Formula	Space group	Method	Result
BaAu11Zn	C2/m	DFT-r2SCAN	imaginary part of the interband dielectric function at 3 eV 7.8; imaginary part of the interband dielectric function at 5 eV 5.3
MgMnB4	P6/mmm	DFT-r2SCAN	imaginary part of the interband dielectric function at 0.5 eV 30; imaginary part of the interband dielectric function at 0.75 eV 21; imaginary part of the interband dielectric function at 1 eV 13; imaginary part of the interband dielectric function at 1.25 eV 15; imaginary part of the interband dielectric function at 1.5 eV 14; imaginary part of the interband dielectric function at 2 eV 9.0
IrPtSn2	P-3m1	DFT-r2SCAN	imaginary part of the interband dielectric function at 3 eV 9.0; imaginary part of the interband dielectric function at 5 eV 11
Sr2Pt7ZnP3	I-4m2	DFT-r2SCAN	imaginary part of the interband dielectric function at 3 eV 12; imaginary part of the interband dielectric function at 5 eV 6.7
La2Ni2Sb	P4/mbm	DFT-r2SCAN	imaginary part of the interband dielectric function at 3 eV 13; imaginary part of the interband dielectric function at 5 eV 8.1
PdAu8In2	C2/m	DFT-r2SCAN	imaginary part of the interband dielectric function at 3 eV 8.3; imaginary part of the interband dielectric function at 5 eV 5.0
PdCu5Ga2	Pbam	DFT-r2SCAN	imaginary part of the interband dielectric function at 3 eV 7.6; imaginary part of the interband dielectric function at 5 eV 7.0
Ti2Ru	I4/mmm	DFT-r2SCAN	imaginary part of the interband dielectric function at 3 eV 23; imaginary part of the interband dielectric function at 5 eV 11
AcPt2Si2	P4/nmm	DFT-r2SCAN	imaginary part of the interband dielectric function at 3 eV 9.8; imaginary part of the interband dielectric function at 5 eV 8.2
Ba2Au3Ga4Bi	P-4m2	DFT-r2SCAN	imaginary part of the interband dielectric function at 3 eV 13; imaginary part of the interband dielectric function at 5 eV 5.7
BaInGa2Ge	Imm2	DFT-r2SCAN	imaginary part of the interband dielectric function at 3 eV 17; imaginary part of the interband dielectric function at 5 eV 5.5
Rh5Ir4Pt	P4/mmm	DFT-r2SCAN	imaginary part of the interband dielectric function at 3 eV 16; imaginary part of the interband dielectric function at 5 eV 4.0
Ga4BiAs3	P-43m	r2SCAN+rVV10	imaginary part of the interband dielectric function at 0.5 eV 2.4; imaginary part of the interband dielectric function at 0.75 eV 2.2; imaginary part of the interband dielectric function at 1 eV 2.0; imaginary part of the interband dielectric function at 1.25 eV 2.3; imaginary part of the interband dielectric function at 1.5 eV 4.5; imaginary part of the interband dielectric function at 2 eV 10
PdPt2Be3	P-3m1	DFT-r2SCAN	imaginary part of the interband dielectric function at 3 eV 11; imaginary part of the interband dielectric function at 5 eV 6.2
TiWMnFe	F-43m	DFT-r2SCAN	imaginary part of the interband dielectric function at 3 eV 26; imaginary part of the interband dielectric function at 5 eV 17
Y4CoAg	F-43m	DFT-r2SCAN	imaginary part of the interband dielectric function at 3 eV 11; imaginary part of the interband dielectric function at 5 eV 4.5
Ag3Sn4	C2/m	DFT-r2SCAN	imaginary part of the interband dielectric function at 3 eV 8.6; imaginary part of the interband dielectric function at 5 eV 4.0
LaCu2In2	C2/m	DFT-r2SCAN	imaginary part of the interband dielectric function at 3 eV 12; imaginary part of the interband dielectric function at 5 eV 7.4
Au8InSi2	C2/m	DFT-r2SCAN	imaginary part of the interband dielectric function at 3 eV 9.9; imaginary part of the interband dielectric function at 5 eV 5.2
CuSnP	P-6m2	DFT-r2SCAN	imaginary part of the interband dielectric function at 3 eV 27; imaginary part of the interband dielectric function at 5 eV 7.8
Ca3YGa4	P4/mmm	DFT-r2SCAN	imaginary part of the interband dielectric function at 3 eV 10; imaginary part of the interband dielectric function at 5 eV 4.3
Sc2MgFeC	P4/mmm	DFT-r2SCAN	imaginary part of the interband dielectric function at 3 eV 11; imaginary part of the interband dielectric function at 5 eV 6.1
MgIn8Sn2	P4/mmm	DFT-r2SCAN	imaginary part of the interband dielectric function at 3 eV 5.3; imaginary part of the interband dielectric function at 5 eV 1.1
Zr5Si2Te	I4/mcm	DFT-r2SCAN	imaginary part of the interband dielectric function at 3 eV 13; imaginary part of the interband dielectric function at 5 eV 9.6